Calculated properties

| Formula | Symmetry | Case | Theory | Remark | Result |
|---|---|---|---|---|---|
| Rb2NaHgF6 | I4/m | Cs substituting for Rb, 1 in 6 | hybrid DFT (HSE06) | - | near-Fermi-level density of states (DOS, window half-width ≈ 0.4 eV) 0.279 states/eV per atom |
| SbAs2Se6 | No. 15 | Sn_{As} center, 1 in 8 | DFT-LDA | - | near-Fermi-level density of states (DOS, window half-width ≈ 0.4 eV) 0.284 states/eV per atom |
| NiPdMg2 | No. 123 | Co_{Ni} center, 12.5% Co | r2SCAN-L | - | near-Fermi-level density of states (DOS, window half-width ≈ 0.4 eV) 0.431 states/eV per atom |
| InAg2Sr5 | No. 69 | V_{Sr}× center (4-fold site), 32-atom cell | r2SCAN+D4 | - | near-Fermi-level density of states (DOS, window half-width ≈ 0.4 eV) 0.702 states/eV per atom |
| SnReMo2S8 | No. 44 | W_{Mo} center, 1 in 4 | r2SCAN+rVV10 | - | near-Fermi-level density of states (DOS, window half-width ≈ 0.4 eV) 0.095 states/eV per atom |
| CaMg2Rh | Pnma | neutral Rh vacancy, 32-atom cell | hybrid DFT (HSE06) | - | near-Fermi-level density of states (DOS, window half-width ≈ 0.4 eV) 0.422 states/eV per atom |
| InPdSr | No. 62 | Cd_{Pd} center, 1 in 8 | SOGGA11 | - | near-Fermi-level density of states (DOS, window half-width ≈ 0.4 eV) 0.511 states/eV per atom |
| Pd5S2 | No. 2 | - | AM05 | - | near-Fermi-level density of states (DOS, window half-width ≈ 0.4 eV) 0.614 states/eV per atom |
| ZnAg3Sr2 | No. 69 | - | vdW-DF-cx | - | near-Fermi-level density of states (DOS, window half-width ≈ 0.4 eV) 0.501 states/eV per atom |
| Y2FeC2 | C2/m | neutral C vacancy (next to 1 Fe), 30-atom cell | HSE12 | - | near-Fermi-level density of states (DOS, window half-width ≈ 0.4 eV) 0.240 states/eV per atom; spin polarisation near the Fermi level -22.72 %; total spin moment per cell 12.78 μB; max. atomic spin moment m_s 2.927 μB |
| Ir2La3 | No. 148 | Y_{La} center (14-fold site), 1 in 18 | DFT (r2SCAN) | - | near-Fermi-level density of states (DOS, window half-width ≈ 0.4 eV) 0.766 states/eV per atom |
| Ga2Ta3N | No. 213 | P_{N} center, 25% P | AM05 | doubtful: the average over energy may be far from the value at the Fermi level itself, and can even change the other way | near-Fermi-level density of states (DOS, window half-width ≈ 0.4 eV) 0.431 states/eV per atom |
| Au3Mg4Ge | No. 123 | Ge_{Mg}× center (next to 8 Au and 6 Mg), 32-atom cell | TM | doubtful | near-Fermi-level density of states (DOS, window half-width ≈ 0.4 eV) 0.283 states/eV per atom |
| Sr2Ag4ZnAl3 | P-4m2 | - | mBEEF | - | near-Fermi-level density of states (DOS, window half-width ≈ 0.4 eV) 0.519 states/eV per atom |
| AgRhF6 | No. 148 | Bi_{Ag} center, 1 in 4 | MS-B86bl | - | near-Fermi-level density of states (DOS, window half-width ≈ 0.4 eV) 0.418 states/eV per atom; spin polarisation near the Fermi level -60.05 %; total spin moment per cell 6.002 μB; max. atomic spin moment m_s 0.702 μB |
| AuPd6Pt | No. 123 | Cu_{Pt} center, 1 in 4 | HSEsol | - | near-Fermi-level density of states (DOS, window half-width ≈ 0.4 eV) 1.029 states/eV per atom |
| Ti2Ba2O5 | No. 123 | V_{Ti}× center, 36-atom cell | r2SCAN+SOC | - | near-Fermi-level density of states (DOS, window half-width ≈ 0.4 eV) 0.319 states/eV per atom |
| ZnCu8La3 | No. 156 | La_{Cu}× center (next to 6 Cu and 6 La), 36-atom cell | DFT (PBEsol) | - | near-Fermi-level density of states (DOS, window half-width ≈ 0.4 eV) 0.576 states/eV per atom |
| Al9Fe2Ba | No. 191 | Mn_{Fe} center, 25% Mn | WC | - | near-Fermi-level density of states (DOS, window half-width ≈ 0.4 eV) 0.571 states/eV per atom; spin polarisation near the Fermi level -15.96 %; total spin moment per cell 1.984 μB; max. atomic spin moment m_s 1.173 μB |
| Cu11Sb3 | No. 6 | V_{Sb}× center (site 1 of 3), 28-atom cell | DFT-LDA | - | near-Fermi-level density of states (DOS, window half-width ≈ 0.4 eV) 0.286 states/eV per atom |
| Cu5SnAs | P4/mmm | - | hybrid DFT (HSE06) | - | near-Fermi-level density of states (DOS, window half-width ≈ 0.4 eV) 0.206 states/eV per atom |
| GaRh5Y6 | No. 12 | C_{i}× center, 24-atom cell | hybrid DFT (HSE06) | - | near-Fermi-level density of states (DOS, window half-width ≈ 0.4 eV) 0.398 states/eV per atom |
| KTiF2Cl2 | P4/mmm | - | vdW-DF-C09 | - | near-Fermi-level density of states (DOS, window half-width ≈ 0.4 eV) 0.402 states/eV per atom; spin polarisation near the Fermi level 96.00 %; max. atomic spin moment m_s 0.913 μB |
| Ni3FeB2 | No. 42 | - | DFT (PBEsol) | - | near-Fermi-level density of states (DOS, window half-width ≈ 0.4 eV) 0.801 states/eV per atom; spin polarisation near the Fermi level -23.79 %; max. atomic spin moment m_s 1.626 μB |
| Sc4GeCBi | No. 11 | Ge_{i}× center, 28-atom cell | rev-vdW-DF2 | - | near-Fermi-level density of states (DOS, window half-width ≈ 0.4 eV) 0.512 states/eV per atom |
| BiSc4Te3 | No. 65 | - | SOGGA11 | - | near-Fermi-level density of states (DOS, window half-width ≈ 0.4 eV) 0.700 states/eV per atom |
| Ti3HfC2N2 | No. 123 | Ru_{Ti} center (next to 4 C and 2 N), 1 in 12 | DFT (PBEsol) | - | near-Fermi-level density of states (DOS, window half-width ≈ 0.4 eV) 0.344 states/eV per atom |
| Pd2Au3AgIn3 | P-62m | neutral Au vacancy, 27-atom cell | hybrid DFT (HSE06) | - | near-Fermi-level density of states (DOS, window half-width ≈ 0.4 eV) 0.304 states/eV per atom |
| Bi5Hf4Sb3 | No. 42 | - | OFR2 | doubtful | near-Fermi-level density of states (DOS, window half-width ≈ 0.4 eV) 0.350 states/eV per atom |
| Ni2CoPt12 | No. 87 | - | TASK | - | near-Fermi-level density of states (DOS, window half-width ≈ 0.4 eV) 1.065 states/eV per atom; spin polarisation near the Fermi level -44.83 %; max. atomic spin moment m_s 2.330 μB |
| Zr3ScO | No. 221 | Bi_{Sc} center, 1 in 8 | DFT-LDA | - | near-Fermi-level density of states (DOS, window half-width ≈ 0.4 eV) 1.014 states/eV per atom |
| rhombohedral NiLaO3 | - | - | hybrid DFT (HSE06) | - | near-Fermi-level density of states (DOS, window half-width ≈ 0.4 eV) 0.213 states/eV per atom |